First-principles data

Formula  Space group  System  measured  Functional  Result
W2Hf2CaS6  P4/mmm, #123  -  -  r2SCAN  density of states within about 0.4 eV of the Fermi energy 0.266 states/eV per atom
Ni2GeSi  Pmm2, #25  -  -  PBE  density of states within about 0.2 eV of the Fermi energy 0.310 states/eV per atom; ⟨vF⟩ 5.847 10⁵ m/s
CePdGa6  P4/mmm  -3% biaxial strain in the (100) plane  -  r2SCAN  volume 17.9 Å³/atom
SnHfS2Se2  P3m1, #156  fixed TiSnS2Se2 cell  -  PBE+D3(BJ)  ⟨dNN⟩ 2.581 Å; average distance from the Hf site to its 6 nearest neighbors 2.587 Å
rocksalt ScN  Fm-3m, #225  biaxially strained by +3.6% in the (001) plane, cell otherwise fixed  unstrained ScN (rock-salt, Fm-3m): smallest direct gap = 2.1 eV  r²SCANh  calculated Eg^dir 2.054 eV
Ga2Pd2Sm  I4/mmm, #139  -  -  PBE  density of states within about 0.2 eV of the Fermi energy 1.990 states/eV per atom; near-EF spin polarization 68.23 %; maximum atom-resolved spin moment 5.449 μ_B
In3Au2  C2/m, #12  pressure: 0.5 GPa  -  optB86b-vdW  density of states within about 0.2 eV of the Fermi energy 0.363 states/eV per atom
Ta2SiGe3  Amm2  on the lattice of W2SiGe3  unstrained TaGe1.5Si0.5 (alloy): band gap = 0 eV (metallic, no gap)  RPBE  calculated E_gap 0.00 eV
Al2Ga2La  I4/mmm, #139  -  -  SevenNet-0 (machine-learned potential)  E_form -0.51 eV/atom
SnSSe  -  2D form  -  MACE-MPA-0 (machine-learned potential)  average two-dimensional elastic modulus E2D 53.84 N/m
Ga2ScBN4  Pm, #6  -  -  PBE  volume 10.9 Å³/atom
AuCu3Sn4  P2/m  +3% uniaxial strain along [100]  -  LDA  calculated E_gap 0.00 eV